DFT results

Compound  Space group  Case  Method  Remark  Result
InP(110)-supported Ti_2 cluster (bare support)  -  lowest form found, including any reaction with the surface  HSE06+D3(BJ)//r2SCAN+rVV10  the same calculation in r2SCAN+rVV10 missed its lab check; an atom lies within the surface; it reacts with the surface, and a lower structure may well be missing; the program warned about an electronic state  binding energy per atom against isolated adatoms (positive if bound) 0.01 eV; binding energy per atom against free atoms (positive if bound) 4.21 eV
bare W(110) slab  -  reaction MoOF4 → MoOF3* + F* at a full inhibitor layer of acetylacetone (enol) (bound by Hacac → C5H7O2* + ½ H2; 2.7 per nm²), 1.48 nm² cell, gas at 10 Pa  transition-state theory on rev-vdW-DF2//r2SCAN+rVV10  not checked against measurements; other bonds change too; the adsorbed precursor is ionized, so this holds only at about one per cell; the product can fall back, so it assumes a further step that takes 1 s; with estimated vibrations  log10 of the net rate per site in s⁻¹, ignoring competing reactions (250 °C) 2.0; log10 of the net rate per site in s⁻¹, ignoring competing reactions (400 °C) -1.5; log10 of the net rate per site in s⁻¹, ignoring competing reactions (550 °C) -3.7
a-Al2O3 slab with 7.2 surface OH per nm²  -  MoF6 adsorbed on a full inhibitor layer of (dimethylamino)trimethylsilane (bound by SiMe3(NMe2) + H* → SiC3H9* + C2H7N; 2.7 per nm²), less one molecule per cell,, 1.11 nm² cell  transition-state theory on rev-vdW-DF2//r2SCAN+rVV10  not checked against measurements; one patch of a glass that a learned potential made; the slab has a lower form; with estimated vibrations  Arrhenius activation energy of molecular desorption (400 °C) 0.68 eV; log10 of the rate constant of molecular desorption in s⁻¹ (250 °C) 11.3; log10 of the rate constant of molecular desorption in s⁻¹ (400 °C) 12.7
Al  Fm-3m  In on Al's site at the coherent twin boundary on (111)  r2SCAN (VASP)  this method missed its lab check  change in the fault energy per 1% of sites (estimated for a dilute random solution) -1.4 mJ/m²